First-principles data

KZnNpS3 in #63 by r²SCAN+rVV10 -> electron band mass 0.48 m₀
Cs2TlPb2F7 in #12 by DFT (r2SCAN) -> electron band mass 1.20 m₀
Cs2CeAsS3Cl2 in #62 by r²SCAN+rVV10 -> electron band mass 29.00 m₀
InVTe2O8 in #14 by r²SCAN+rVV10 -> electron band mass 3.20 m₀